DFT results

Task: estimate the rev-vdW-DF2 result for the reaction Ru(Me-amd)2* + O* → Ru(Me-amd)* + CH3NC(CH3)(O)NCH3* on Ru(10-15) (Me-amd: N,N'-dimethylacetamidinate) (remark: the saddle is only one stage's, and another may be higher; the barrier may be too low, as DFT didn't follow the whole path; the barrier may be far too high, as the path may not begin at the reactant's lowest pose; DFT didn't follow the whole path).
Answer: stretched Ru-N bond length in the TS geometry (bond breaking) 2.69 Å, dTS(C-O), forming bond 1.48 Å, magnitude of the TS imaginary frequency with the slab atoms held fixed 193 1/cm, net QTAIM charge on the adsorbate in the transition state -1.32 e and zero-point energy correction to the forward activation energy -0.02 eV